First-principles data

| Formula | Space group | Theory | Remark | Mixing energy relative to HfB2 and VB2 in the P6/mmm structure [meV per atom] |
|---|---|---|---|---|
| Hf2VB6 | R-3m | WC | doubtful: it includes the strain energy of another functional's geometry | 70.06 |